Simulation summary

| crystal | system | theory | remark | result |
|---|---|---|---|---|
| the reaction CCHCHCCCHO* → CCHCHCCCO* + H* on Ir(211) | - | r2SCAN+rVV10//rev-vdW-DF2 | not checked against measurements | reaction energy with each species adsorbed separately -0.23 eV |
| the reaction AlHI* → AlH* + I* on Al-terminated γ-TiAl(110) | - | RPBE//rev-vdW-DF2 | this method puts whole depositions too far uphill | reaction energy with each species adsorbed separately 0.16 eV |
| reaction Rh(CH2CHCH2)(CO)2* + O* → Rh(CH2CHCH2)(CO)* + CO2* on the Rh(111) surface | - | optB88-vdW//rev-vdW-DF2 | this method puts whole depositions too far uphill | reaction energy with each species adsorbed separately 0.79 eV |
| SiClCH3(ads) → SiCH3(ads) + Cl(ads) on Si-terminated RhSi(011) (MnP type, axes b < a < c) | - | rev-vdW-DF2 | not checked against measurements | reaction energy with each species adsorbed separately -0.01 eV |
| the reaction SiCl2F2* → SiCl2F* + F* on Si-terminated C54-TiSi2(111) | - | optB88-vdW//rev-vdW-DF2 | not checked against measurements | reaction energy with each species adsorbed separately -0.24 eV |
| CHCHCHCHCCH(ads) → CHCCHCHCCH(ads) + H(ads) on the Mo(111) surface | - | rev-vdW-DF2 | not checked against measurements | reaction energy with each species adsorbed separately -1.06 eV |
| bond scission in CH3C* to give CH3* and C* on a δ-Ni2Si(100) slab terminated by Ni atoms (bulk cell with b < a < c) | - | RPBE//rev-vdW-DF2 | not checked against measurements | reaction energy with each species adsorbed separately 0.73 eV |
| scission of chemisorbed SiCl2F into adsorbed SiCl2 and adsorbed F on CsCl-type RuSi(110) with Ru/Si termination | - | RPBE//rev-vdW-DF2 | not checked against measurements | reaction energy with each species adsorbed separately 0.58 eV |
| conversion of surface-bound CO to surface C and surface O on ruthenium (0001) already carrying 9.8 CO per square nanometre | surface cell area 1.02 nm² | optB88-vdW//rev-vdW-DF2 | not checked against measurements | reaction energy with each species adsorbed separately 0.52 eV |
| surface reaction SiCl2CH3* → SiClCH3* + Cl* on the Si-terminated PtSi(011) surface (axes b < a < c) | - | optB88-vdW//rev-vdW-DF2 | not checked against measurements | reaction energy with each species adsorbed separately -0.17 eV |
| amorphous SiO2 with 4.1 OH/nm² | reaction [CH3O3S]* + Hf(NMe2)4 → NMe2* + [CH3O3S]Hf(NMe2)3 (Hf(NMe2)4 = tetrakis(dimethylamido)hafnium) at a full inhibitor layer of methanesulfonic acid (bound by MeSO3H + OH* → CH3SO3* + H2O; 3.4 per nm²), less one molecule per cell,, 1.45 nm² supercell | rev-vdW-DF2//r2SCAN+rVV10 | not checked against measurements; one patch of a glass that a learned potential made; the slab has a lower form | ΔE, separated reactants → adsorbed products -0.98 eV |
| bare (110) face of tungsten | reaction [C2H3O2]* + MoO2Cl2 → Cl* + [C2H3O2]MoO2Cl* at a full inhibitor layer of acetic acid (bound by AcOH → C2H3O2* + ½ H2; 7.4 per nm²), less one molecule per cell,, 1.48 nm² supercell | optB88-vdW//r2SCAN+rVV10 | not checked against measurements | ΔE, separated reactants → adsorbed products -0.22 eV |
| amorphous HfO2 with 6.7 OH/nm² | reaction O-H* + Ru(dmpd)2 → O-Ru(dmpd)* + Hdmpd (Ru(dmpd)2 = bis(2,4-dimethylpentadienyl)ruthenium), 1.19 nm² supercell | rev-vdW-DF2//r2SCAN+rVV10 | not checked against measurements; one patch of a glass that a learned potential made | ΔE, separated reactants → adsorbed products -0.21 eV; reaction energy including product desorption, relative to the separated reactants 0.43 eV; by-product desorption energy 0.64 eV |
| OH-terminated a-MoO3 (4.1 OH/nm²) as a model for molybdenum native oxide | reaction O-H* + Ru(tmm)(CO)3 → O-Ru(CO)3(tmm·H)* (Ru(tmm)(CO)3 = tricarbonyl(trimethylenemethane)ruthenium) at a full inhibitor layer of 3-hexyne (bound by hexyne + H* → C6H11*; 2.7 per nm²), less one molecule per cell,, 1.46 nm² supercell | rev-vdW-DF2//r2SCAN+rVV10 | not checked against measurements; a surface atom is drawn up, over an unknown barrier; one patch of a glass that a learned potential made | ΔE, separated reactants → adsorbed products -0.28 eV |
| the reaction CH3CH2CH2* → CH3CHCH2* + H* on Al-terminated Al3Ti(110) | - | r2SCAN+rVV10//rev-vdW-DF2 | not checked against measurements | reaction energy with each species adsorbed separately 0.54 eV |
| reaction CNH2* → NH2* + C* on Si-terminated HfSi(210) (axes b < c < a) | - | RPBE//rev-vdW-DF2 | not checked against measurements; the surface itself rearranges | reaction energy with each species adsorbed separately 0.51 eV |
| reaction Mo(NH2)Cp2* → MoCp2(NH)* + H* on Mo/N-terminated β-Mo2N(001) | - | RPBE//rev-vdW-DF2 | this method puts whole depositions too far uphill; the program warned about an electronic state | reaction energy with each species adsorbed separately -0.10 eV |
| bare InN(11-20) surface | reaction Ge (adatom) + In (top layer) → Ge (top layer) + In (adatom) (an adatom's exchange into the top layer), 1.40 nm² surface cell | RPBE//r2SCAN+rVV10 | not checked against measurements | energy of the products relative to the reactants -1.31 eV |
| SiH2I(ads) → SiH2(ads) + I(ads) on the Cu(111) surface | - | rev-vdW-DF2 | not checked against measurements | reaction energy with each species adsorbed separately -0.18 eV |
| cyclo[CH2CH2CH2CH2CH2CH]* → cyclo[CH2CH2CH2CH2CHCH]* + H* on Si-terminated tetragonal WSi2(112) | - | optB88-vdW//rev-vdW-DF2 | not checked against measurements | reaction energy with each species adsorbed separately 0.26 eV |
| decomposition of SiClF2* into SiClF* and F* over Ni/Si-terminated NiSi(010) (lattice constants ordered b < a < c) | - | RPBE//rev-vdW-DF2 | not checked against measurements | reaction energy with each species adsorbed separately -0.45 eV |
| decomposition of Mo(PF3)5* to Mo(PF3)4* + PF3* on the Si-terminated (10-11) facet of hexagonal-phase MoSi2 | - | RPBE//rev-vdW-DF2 | this method puts whole depositions too far uphill | reaction energy with each species adsorbed separately -0.44 eV |
| H-covered Si(001)-2×1, with its top two layers of Ge | reaction H* + H* → H2(g) (recombinative desorption) at the two atoms of one dimer (Ge-H and Ge-H), 2.36 nm² cell | rev-vdW-DF2//r2SCAN+rVV10 | not checked against measurements; other bonds change too; the surface rearranged as it relaxed | ΔE to the non-interacting products (reaction energy) 1.01 eV; reaction energy ΔE before by-product desorption, products adsorbed 0.94 eV; product desorption energy 0.07 eV |
| amorphous Si3N4 surface with 4.3 NH2 nm⁻² and 4.3 NH nm⁻² | reaction N-H* + Mo(C6H6)2 → N-Mo(C6H6)(C6H6·H)*, 1.16 nm² supercell | rev-vdW-DF2//r2SCAN+rVV10 | not checked against measurements; a structure isn't fully relaxed; its edge-sharing tetrahedra may be unusually reactive; one patch of a glass that a learned potential made; the slab has a lower form | ΔE, separated reactants → adsorbed products 0.33 eV |
| reaction Ti(CH3CH(CH3)OH)(CH3CH(CH3)O)2(NH2)* → Ti(CH3CH(CH3)O)2(NH2)* + CH3CH(CH3)OH* on N/Ti-terminated TiN(100) | - | optB88-vdW//rev-vdW-DF2 | this method puts whole depositions too far uphill | reaction energy with each species adsorbed separately 0.45 eV |
| MoF6* + SiI3* → MoF5* + SiFI3* on Mo3Si(110) (Si termination) | - | r2SCAN+rVV10//rev-vdW-DF2 | this method puts whole depositions too far uphill | reaction energy with each species adsorbed separately -1.13 eV |
| reaction Ti(CH3)(Cp)* → Ti(CH3)* + (Cp)* on Si-terminated TiSi(210) (axes b < c < a) | - | optB88-vdW//rev-vdW-DF2 | this method puts whole depositions too far uphill | reaction energy with each species adsorbed separately 1.44 eV |
| clean Ge-terminated Si(001)-(2×1) | reaction Pb (adatom) + Ge (top layer) → Pb (top layer) + Ge (adatom) (an adatom's exchange into the top layer), 2.36 nm² surface cell | rev-vdW-DF2//r2SCAN+rVV10 | not checked against measurements | energy of the products relative to the reactants 0.68 eV; ΔEr to the product at the lowest-energy site found 0.33 eV |
| cleavage of fluorine from surface-bound Al(CH3)F, with Al(CH3) and F both staying adsorbed, on RuAl(100) terminated by aluminum | - | RPBE//rev-vdW-DF2 | this method puts whole depositions too far uphill | reaction energy with each species adsorbed separately 0.59 eV |
| bare α-Al2O3(0001) | etch step *OH + *OH → *O + H2O(g) (H2O forming from OH and a neighbouring OH; once the site has reacted with 2 HBr), 1.37 nm² cell | RPBE//r2SCAN+rVV10 | not checked against measurements; may include halogens' moves to other cations; other bonds change too; the initial surface may have a lower form | reaction energy (to the separated products, at the best site found) 1.51 eV |
| the reaction CH2CHC* → CH2* + CHC* on Co/Si-terminated CoSi(100) precovered with 15.4 Si per nm² | 1.17 nm² cell | RPBE//rev-vdW-DF2 | not checked against measurements; the surface itself rearranges | reaction energy with each species adsorbed separately 0.04 eV |
| the reaction COH* → CO* + H* on Si-terminated CoSi2(111) | - | RPBE//rev-vdW-DF2 | not checked against measurements | reaction energy with each species adsorbed separately -1.45 eV |